| crystal | space group | functional | result |
|---|---|---|---|
| barium magnesium oxide BaMgO₂ | P4/mmm, #123 | MACE-MPA-0 (machine-learned potential) | GH 52.14 GPa; modulus of elasticity (Hill average) 130.9 GPa; C11 139.7 GPa; C12 60.14 GPa; C13 52.78 GPa; C33 198.7 GPa |
| Ti5Fe3 | Cmmm | GGA-PBEsol | GH 50.36 GPa; modulus of elasticity (Hill average) 137.9 GPa; Poisson's ratio from the Hill-averaged bulk and shear moduli 0.369; speed of sound (longitudinal, polycrystalline) 6.166 km s⁻¹; transverse sound velocity vt of the polycrystalline aggregate 2.812 km s⁻¹; elastic Debye temperature θD 398.7 K |
| Mg₆Rh₈ZnCd intermetallic | Cmmm, #65 | MACE-MPA-0 (machine-learned potential) | GH 59.41 GPa; modulus of elasticity (Hill average) 151.7 GPa; Poisson's ratio from the Hill-averaged bulk and shear moduli 0.276; speed of sound (longitudinal, polycrystalline) 4.988 km s⁻¹; transverse sound velocity vt of the polycrystalline aggregate 2.773 km s⁻¹; elastic Debye temperature θD 369.5 K |
| MoWRu₂Ni₄Si₁₀ | C2, #5 | MACE-MPA-0 (machine-learned potential) | GH 46.83 GPa; modulus of elasticity (Hill average) 128.5 GPa; Poisson's ratio from the Hill-averaged bulk and shear moduli 0.372; speed of sound (longitudinal, polycrystalline) 6.002 km s⁻¹; transverse sound velocity vt of the polycrystalline aggregate 2.708 km s⁻¹; elastic Debye temperature θD 373.6 K |